Formula	Symmetry	Method	Result
Ba3O9Rh2W	P63/mmc	hybrid DFT (HSE06)	electronic contribution to the dielectric constant 5.38; optical refractive index 2.32; double refraction 0.136; normal-incidence reflectivity from ε∞ 0.158; electronic dipole polarizability 28.9 Å³ per formula unit
C4H6FKN2O6S	P-1	hybrid DFT (HSE06)	electronic contribution to the dielectric constant 2.40; optical refractive index 1.55; double refraction 0.121; normal-incidence reflectivity from ε∞ 0.047; electronic dipole polarizability 16.1 Å³ per formula unit
AgCo2F8Zn	Cmmm	hybrid DFT (HSE06)	electronic contribution to the dielectric constant 3.09; optical refractive index 1.76; double refraction 0.157; normal-incidence reflectivity from ε∞ 0.076; electronic dipole polarizability 14.5 Å³ per formula unit
Br2Ni	R-3m	r2SCAN+U+rVV10 and HSE06	electronic contribution to the dielectric constant 4.27; ionic dielectric constant 1.77; optical refractive index 2.07; double refraction 0.262; normal-incidence reflectivity from ε∞ 0.121; electronic dipole polarizability 8.85 Å³ per formula unit
Mg3Nb6O11	P-3m1	DFT (r2SCAN)	electronic contribution to the dielectric constant 6.81; ionic dielectric constant 6.13; optical refractive index 2.61; double refraction 0.552; normal-incidence reflectivity from ε∞ 0.199; electronic dipole polarizability 37.2 Å³ per formula unit
B4O7Sn	Pmn21	hybrid DFT (HSE06)	electronic contribution to the dielectric constant 3.65; optical refractive index 1.91; double refraction 0.021; normal-incidence reflectivity from ε∞ 0.098; electronic dipole polarizability 11.5 Å³ per formula unit
O6SrWZr	P-31c	hybrid DFT (HSE06)	electronic contribution to the dielectric constant 3.70; optical refractive index 1.92; double refraction 0.278; normal-incidence reflectivity from ε∞ 0.100; electronic dipole polarizability 14.9 Å³ per formula unit
CsV3[BP2O8(OH)2]2·2H2O	C2/m	r2SCAN+U and HSE06	electronic contribution to the dielectric constant 2.78; ionic dielectric constant 4.45; optical refractive index 1.67; double refraction 0.023; normal-incidence reflectivity from ε∞ 0.063; electronic dipole polarizability 37.2 Å³ per formula unit